Relaxed structures from a DFT study of the recoil ejection of AlF from the surface of initially bare Al(100), then modified (added F: 9.4 per nm²)

They can include metastable forms, forms that only their symmetry keeps from distorting, and reference structures, such as a clean host or a free molecule. Many lattices were held, and may come from another functional. Learned potentials proposed many of the starting structures, and made any amorphous part.

A slab (80 Al and 12 F atoms), relaxed in r2SCAN with the first 32 atoms held:
92
Lattice="11.281 0 0 0 11.281 0 0 0 26.3" pbc="T T F"
Al 1.41 1.41 2
Al 4.23 1.41 2
Al 7.051 1.41 2
Al 9.871 1.41 2
Al 1.41 4.23 2
Al 4.23 4.23 2
Al 7.051 4.23 2
Al 9.871 4.23 2
Al 1.41 7.051 2
Al 4.23 7.051 2
Al 7.051 7.051 2
Al 9.871 7.051 2
Al 1.41 9.871 2
Al 4.23 9.871 2
Al 7.051 9.871 2
Al 9.871 9.871 2
Al 0 0 3.994
Al 2.82 0 3.994
Al 5.641 0 3.994
Al 8.461 0 3.994
Al 0 2.82 3.994
Al 2.82 2.82 3.994
Al 5.641 2.82 3.994
Al 8.461 2.82 3.994
Al 0 5.641 3.994
Al 2.82 5.641 3.994
Al 5.641 5.641 3.994
Al 8.461 5.641 3.994
Al 0 8.461 3.994
Al 2.82 8.461 3.994
Al 5.641 8.461 3.994
Al 8.461 8.461 3.994
Al 1.418 4.219 6.04
Al 1.411 9.879 6.031
Al 1.392 1.424 6.053
Al 4.227 1.409 6.12
Al 7.042 1.41 6.09
Al 9.848 1.415 6.115
Al 4.237 4.23 6.114
Al 7.041 4.225 6.071
Al 9.849 4.228 6.11
Al 1.389 7.034 6.071
Al 4.245 7.048 6.108
Al 7.054 7.053 6.083
Al 9.849 7.051 6.126
Al 4.24 9.869 6.095
Al 7.051 9.878 6.065
Al 9.861 9.876 6.108
Al 2.755 11.274 8.05
Al 0.038 0.005 8.064
Al 0.053 2.84 8.087
Al 2.784 2.839 8.116
Al 0.02 5.624 8.102
Al 2.787 5.633 8.097
Al 2.77 8.449 8.065
Al 0.012 8.455 8.096
Al 5.655 8.488 8.142
Al 8.439 0.006 8.195
Al 5.634 2.812 8.199
Al 8.432 2.821 8.18
Al 5.658 5.626 8.166
Al 8.432 5.61 8.178
Al 8.453 8.503 8.175
Al 5.649 11.272 8.175
Al 10.001 1.422 10.029
Al 9.963 7.018 10.049
Al 4.083 9.827 10.022
Al 4.151 1.334 10.091
Al 1.447 1.411 10.148
Al 4.128 7.093 10.072
Al 9.949 9.894 10.129
Al 1.416 4.238 10.194
Al 9.857 4.204 10.211
Al 4.216 4.306 10.159
Al 1.398 7.054 10.177
Al 7.049 7.204 10.211
Al 1.375 9.867 10.162
F 7.041 5.987 11.532
F 7.05 8.483 11.52
F 8.658 4.144 11.631
F 5.417 4.152 11.57
F 5.03 1.402 11.685
F 9.089 9.855 11.74
Al 7.029 4.359 12.332
F 5.938 10.522 12.469
F 7.02 2.563 12.562
Al 7.569 9.775 12.652
Al 6.226 1.022 12.947
F 7.855 0.284 13.005
F 6.99 4.827 13.904
F 7.78 9.046 14.103
F 5.529 1.192 14.419
